Computed values

[HSE06] Si dangling bond (backed by three O) with added OH near the interface of nitrided SiO2 on Si(001), 5.9 angstroms inside the SiO₂ (amorphous) from interface 1 (remark: one site in one model; the site was built around H, so may be tight; a lower structure may be missing; not checked against measurements): passivation reaction energy (negative if exothermic) exchanging atoms with O2 molecules and H2 molecules (Fermi level at mid-gap of Si) = -5.15 eV, passivation reaction energy (negative if exothermic) from H2O, releasing 1/2 H2 (Fermi level at mid-gap of Si) = -2.53 eV
[HSE06] Ge dangling bond (backed by two Ge and one O) with added OH near the interface of SiO2 on Ge(001), 0.6 Å from interface 1 on the Ge side (remark: one site in one model; the site was built around H, so may be tight; a lower structure may be missing; not checked against measurements): passivation reaction energy (negative if exothermic) exchanging atoms with O2 molecules and H2 molecules (Fermi level at mid-gap of Ge) = -3.20 eV, passivation reaction energy (negative if exothermic) from H2O, releasing 1/2 H2 (Fermi level at mid-gap of Ge) = -0.58 eV
[r²SCAN] a Si dangling bond (backed by three Si) with added OH near the interface of HfO2 on Si(001), 0.6 Å into the Si from interface 1, the upper (001) face of Si against HfO2 (remark: one site in one model; the site was built around H, so may be tight; a lower structure may be missing; not checked against measurements): passivation reaction energy (negative if exothermic) exchanging atoms with O2 molecules and H2 molecules (Fermi level at mid-gap of Si) = -3.90 eV, passivation reaction energy (negative if exothermic) from H2O, releasing 1/2 H2 (Fermi level at mid-gap of Si) = -1.42 eV